MgO (Fm-3m), Pt on Mg's site, charge +1, spin 1/2, about D4h symmetry, nucleus: Pt with 6 O at 2.06 to 2.26 Å, part of the defect and with the most spin by DD-PBE0 on HSE06 geometries -> Voronoi atomic spin population ρ 0.628 electrons
β-Ga2O3 (C2/m), Ge on Ga's site next to Ti on Ga's site, charge +1, spin 1/2, on the Ga site with 4 O at a mean 1.84 Å and the Ga site with 6 O at a mean 2.00 Å, about C1 symmetry, nucleus: Ti with 6 O at 1.96 to 2.13 Å, part of the defect and with the most spin by DFT-HSE06 -> Voronoi atomic spin population ρ 0.903 electrons, s contribution to the site's PAW-sphere spin magnetisation 0.006 electrons, p contribution to the site's PAW-sphere spin magnetisation 0.007 electrons, integrated d spin density inside the atomic PAW sphere 0.874 electrons
4H-silicon carbide, nearest-neighbor Ti(Si)–Cl(C) pair, 4H polytype, charge +2, spin 1/2, on the quasi-cubic site of C and the quasi-cubic site of Si, about Cs symmetry, nucleus: Si with 4 C at 1.82 to 1.91 Å, 3.23 Å from the atom with the most spin, mean of 2 alike by DFT-HSE06 -> Voronoi atomic spin population ρ 0.005 electrons, s contribution to the site's PAW-sphere spin magnetisation 0.001 electrons, p contribution to the site's PAW-sphere spin magnetisation 0.002 electrons, integrated d spin density inside the atomic PAW sphere 0.001 electrons
HZO (HfZrO4) (No. 7), nearest-neighbor Y(Zr)–Sc(Hf) pair, polar orthorhombic phase, Hf and Zr in alternate (001) planes, charge -1, spin 1/2, about C1 symmetry, nucleus: Hf with 7 O at 2.03 to 2.26 Å, 4.55 Å from the atom with the most spin by PBEsol on HSE06 geometries (remark: this charge is never the stable one) -> Voronoi atomic spin population ρ 0.001 electrons
IGZO (InGaZnO4) (No. 10), nearest-neighbor W(In)–N(O) pair, Ga and Zn ordered in rows, charge +1, spin 1/2, on the In site with 6 O at a mean 2.19 Å and the O site with 1 Ga and 3 In at a mean 2.15 Å, about Cs symmetry, nucleus: W with 1 N at 1.80 Å and 5 O at 2.02 to 2.33 Å, part of the defect and with the most spin by DD-PBE0 on HSE06 geometries (remark: sensitive to the k-mesh) -> Voronoi atomic spin population ρ 0.786 electrons
diamond-cubic Ge (Fd-3m), Pt on Ge's site, at the measured lattice, charge +1, spin 1/2, about C3v symmetry, nucleus: Ge with 1 Pt at 2.41 Å and 3 Ge at 2.46 Å, 2.41 Å from the atom with the most spin by DFT-HSE06 (remark: sensitive to the k-mesh) -> Voronoi atomic spin population ρ 0.202 electrons, s contribution to the site's PAW-sphere spin magnetisation 0.020 electrons, p contribution to the site's PAW-sphere spin magnetisation 0.097 electrons
anatase titanium dioxide, Ni(Ti) center, charge +1, spin 1/2, about Cs symmetry, nucleus: Ti with 6 O at 1.81 to 2.17 Å, 2.17 Å from the atom with the most spin by DD-PBE0 on HSE06 geometries (remark: a lower, rearranged state exists) -> Voronoi atomic spin population ρ -0.015 electrons
A-type lanthanum oxide, Fe(La) center, charge +1, spin 3, about Cs symmetry, nucleus: La with 7 O at 2.32 to 2.73 Å, 3.38 Å from the atom with the most spin, mean of 2 alike by r2SCAN on HSE06 geometries -> Voronoi atomic spin population ρ 0.002 electrons
cassiterite (tin dioxide), Co(Sn) center, charge -1, spin 2, about D2h symmetry, nucleus: Sn with 6 O at 2.06 to 2.07 Å, 5.86 Å from the atom with the most spin, mean of 4 alike by PBEsol on HSE06 geometries -> Voronoi atomic spin population ρ 0.000 electrons
C-type yttrium oxide, nearest-neighbor F(O)–F(O) pair, charge -1, spin 1/2, about C1 symmetry, nucleus: Y with 6 O at 2.25 to 2.37 Å, 3.65 Å from the atom with the most spin by r2SCAN on HSE06 geometries -> Voronoi atomic spin population ρ 0.128 electrons
quartz (silica) (No. 154), nearest-neighbor Sn(Si)–Ga(Si) pair, charge 0, spin 1/2, about C1 symmetry, nucleus: Si with 4 O at 1.59 to 1.62 Å, 3.34 Å from the atom with the most spin by DFT-HSE06 -> Voronoi atomic spin population ρ -0.001 electrons
zinc-blende indium phosphide, nearest-neighbor H(i)–B(In) pair, charge 0, spin 1/2, about C3v symmetry, nucleus: P with 4 In at 2.55 to 2.56 Å, 4.02 Å from the atom with the most spin, mean of 3 alike by DD-PBE0 on HSE06 geometries (remark: this charge is never the stable one) -> Voronoi atomic spin population ρ 0.025 electrons
diamond cubic Si (Fd-3m), Ga on Si's site next to Se on Si's site, charge 0, spin 1/2, about C3v symmetry, nucleus: Se with 3 Si at 2.49 Å and 1 Ga at 2.63 Å, part of the defect, 2.49 Å from the atom with the most spin by DFT-HSE06 (remark: probably depends on the cell's size) -> Voronoi atomic spin population ρ 0.035 electrons, s contribution to the site's PAW-sphere spin magnetisation 0.038 electrons, p contribution to the site's PAW-sphere spin magnetisation -0.013 electrons, integrated d spin density inside the atomic PAW sphere 0.002 electrons
monoclinic hafnium oxide (No. 14), nearest-neighbor W(Hf)–Si(Hf) pair, charge -1, spin 1/2, about C1 symmetry, nucleus: Hf with 7 O at 2.05 to 2.26 Å, 3.37 Å from the atom with the most spin by DFT-HSE06 (remark: may be spin-contaminated) -> Voronoi atomic spin population ρ 0.005 electrons, s contribution to the site's PAW-sphere spin magnetisation 0.001 electrons, integrated d spin density inside the atomic PAW sphere 0.004 electrons
zinc-blende gallium arsenide (No. 216), nearest-neighbor V(As)–B(Ga) pair, charge 0, spin 1/2, about Cs symmetry, nucleus: Ga with 4 As at 2.44 to 2.49 Å, 3.9 Å from the atom with the most spin, mean of 2 alike by DD-PBE0 on HSE06 geometries (remark: this charge is never the stable one) -> Voronoi atomic spin population ρ 0.007 electrons
corundum (Al2O3), substitutional Bi on the Al site, charge +1, spin 1/2, about C3 symmetry, nucleus: Bi with 6 O at 2.08 to 2.22 Å, part of the defect and with the most spin by DFT-HSE06 -> Voronoi atomic spin population ρ 0.247 electrons, s contribution to the site's PAW-sphere spin magnetisation 0.262 electrons, p contribution to the site's PAW-sphere spin magnetisation -0.033 electrons